Formula; Symmetry; System; Method; Remark; Result
Cs4AuCuAs2; C2/m, monoclinic; -0.75% [100] uniaxial strain; PBEsol; -; volume per atom 33.9 Å3/atom
SrZnW2O8; I-4; -; r2SCAN; doubtful: two programs disagree under PBEsol; orientationally averaged effective hole mass (harmonic average) 2.140 m_0
Ba2Zn2SiPb; P-6m2, hexagonal; -; r2SCAN; -; minimum optical phonon frequency ω_min at the Γ point (imaginary modes negative) 45.66 cm⁻¹
LaZr3N4; Pm-3m, cubic; -; PBEsol; -; volume per atom 13.3 Å3/atom